{"compound": "Rb2P3", "space_group": "Fmmm", "system": "neutral P vacancy (site 1 of 2), 30-atom cell", "method": "DD-r2SCANH", "remark": "doubtful", "computed largest energy gap near the Fermi level [eV]": 1.382}
{"compound": "Ni3AuSb8", "space_group": "R-3", "system": "neutral Sb-on-Ni antisite, 48-atom cell, from the pure elements", "method": "r2SCAN+rVV10", "energy of formation [eV]": 1.75}
{"compound": "TaS2", "system": "Br substituting for S in a sheet, 1 in 24", "method": "PBEsol", "remark": "doubtful", "ΔE_sub [eV]": -0.11}
{"compound": "Pd2Ta", "space_group": "Immm, No. 71", "system": "Ag dopant on a Ta site, site fraction 1/9", "method": "r2SCAN+SOC", "remark": "doubtful: it includes the strain energy of another functional's geometry", "ΔE_sub [eV]": 1.35}
{"compound": "Ga2PSb", "space_group": "P3m1", "system": "(11-20) surface, 4.1 Å film", "method": "LDA", "electron affinity χ [eV]": 3.96}
{"compound": "Zn3CuPt", "space_group": "C2/c, No. 15", "method": "PBEsol", "formation enthalpy [eV atom⁻¹]": -0.30}
{"compound": "distorted perovskite strontium hafnium sulfide (100) surface", "system": "7.0 Å thick film", "method": "HSE06", "computed VBM–CBM gap [eV]": 2.99}
{"compound": "Sn3CuAg11Sb", "space_group": "Pmm2, No. 25", "system": "neutral Sb-on-Sn antisite (next to 11 Ag and 1 Cu), vs. pure elements, 32 atoms/cell", "method": "BEEF-vdW", "remark": "doubtful: it includes the strain energy of another functional's geometry", "energy of formation [eV]": 0.19}